{"compound": "In2GaCl3", "space_group": "P-1", "method": "r2SCAN+rVV10", "field gradient Vzz (Ga) [×10²¹ V/m²]": -5.68, "field gradient's asymmetry (Ga)": 0.26, "quadrupole coupling size (Ga) [MHz]": 23.5, "highest NQR line (Ga) [MHz]": 11.9}
{"compound": "Y8Al", "space_group": "I4/mmm", "method": "DFT (r2SCAN)", "energy of formation [eV per atom]": 0.00}